r2SCAN predicts that a defect pair of S replacing O and Zr replacing Si in alpha-quartz silica (P3_221, #154) (net spin 1 μB at charge +1 and 0 μB at charge 0) (remark: it has rearranged away from the named sites; one vibration describes it poorly; such barriers missed their lab check, and real ones can be far lower) has a classical hole trapping barrier from configuration-coordinate potential energy curves, defect charge 0 before capture of 0.00 eV and a Marcus barrier for valence-band hole capture by the 0 charge state of 0.00 eV.

PBEsol on HSE06 geometries predicts that Sn on Hf's site next to W on Hf's site in monoclinic HfO2 (P21/c) (charge +1, spin 1/2, about C1 symmetry, nucleus: O with 1 W at 2.01 Å and 2 Hf at 2.17 to 2.24 Å, 2.01 Å from the atom with the most spin) has an isotropic hyperfine interaction with the oxygen-17 nucleus of 1.62 MHz, an axial component of the ¹⁷O hyperfine tensor, (A∥ − A_iso)/2 of -6.08 MHz, an oxygen-17 quadrupole coupling constant (QCC) of -2.73 MHz and a Voronoi spin population of the atom of 0.047 electrons.